DFT results

| crystal | symmetry | system | method | remark | result |
|---|---|---|---|---|---|
| MgSn2O5 | No. 63 | Al dopant on a Mg site, in the growth limit that most favours this defect | r²SCAN with HSE06 band edges | - | formation energy with Fermi level in mid gap -0.56 eV |
| sinnerite (Cu6As4S9) | - | self-trapped electron polaron | r2SCAN | no self-trapped carrier was found | trapping energy 0.00 eV |